DFT results

Formula  Space group  System  Method  Remark  Substitutional energy [eV]
NaLi2InF6  R3  Zn substituting for Li (site 1 of 2), 1 in 8  PET-OMat-S (machine-learned potential)  -  3.02
Ta4N5  I4/m  Y substituting for Ta, 1 in 16  DFT-r2SCAN  doubtful  -0.43